DFT results

1. Ti3 W5 (Cmmm): PET-OMat-S (machine-learned potential) compression modulus 203 GPa
2. Sb2 Ti1 (P4/nmm): DFT-r2SCAN 300 K lattice-scattering resistivity in the basal plane 40.42 μΩ cm, phonon-limited resistivity along the c axis at 300 K 312.3 μΩ cm, total EPC strength λ 0.534, electron mean free path at 300 K 4.325 nm
3. SrNiSi (P4/nmm), -1% biaxial strain in the (001) plane: DFT-r2SCAN (remark: without LO-TO splitting) top zone-centre optical mode 365 cm⁻¹
4. MoSi2-type Au2Al (I4/mmm), +1% biaxial strain in the (110) plane: r2SCAN+SOC atomic volume 16.4 Å3/atom
5. As1 Ga1 In3 P3 (Amm2), +1% biaxial strain in the (001) plane: DFT-PBEsol total energy per atom referenced to zero strain 1.411 meV/atom, ⟨σ∥⟩ (tension positive) 0.907 GPa
6. Al3 As1 P2 (I-4m2): HLE16 mh* (harmonic average over directions) 0.376 m_e
7. Au1 Nb2 (P-1): SevenNet-l3i5 (machine-learned potential) (remark: doubtful: it relaxed to a cell whose proportions differ from the given one's by over 8%) atomic volume 18.4 Å3/atom
8. orthorhombic BaSi2 (Pnma), -2% uniaxial strain along [010]: DFT-PBEsol lowest optical phonon frequency at Γ (imaginary shown as negative) 54.66 cm⁻¹